DFT results

[r²SCAN+D3(BJ)] tetragonal BiInO2S (space group P4mm): volume = 18.2 Å3/atom
[DFT (LDA)] NbCrN (space group P4/nmm): average DOS within approximately ±0.2 eV of the Fermi level = 0.390 states/eV per atom